Simulation summary

Crystal, Case, Functional, Remark, Result
Zn-doped (11-23)[1-100] symmetric tilt GB in hcp Ru, 0.83 nm² per solute atom, DFT (PBEsol), the same calculation in r2SCAN missed its lab check, "segregation energy at the most stable site, relative to a substitutional site in bulk Ru (negative = favorable segregation) -0.92 eV"
Ru(0001)/β-Si3N4(0001) CSL heterointerface containing Mo, "substitution at the most compressed Ru site, coverage one solute per 1.58 nm², 25 and 3 surface cells matched, relative rotation 30°, Si3N4 strained 2.6% and 2.6%", DFT (r2SCAN), "not checked against measurements; an idealized interface, with no sites tried inside the Si3N4", E_seg relative to a substitutional site in bulk Ru (negative if bound) -0.29 eV
Ti at the coincidence interface of Ru(0001) with Ti-terminated TiN(111), "substitutional at the most loosely packed Ru site, 1.01 nm² per solute, 16:13 supercell matching, rotation 13.9°, in-plane strain in TiN of 0.3% and 0.3%", DFT (r2SCAN), "not checked against measurements; an idealized interface, with no sites tried inside the TiN", E_seg relative to a substitutional site in bulk Ru (negative if bound) 0.28 eV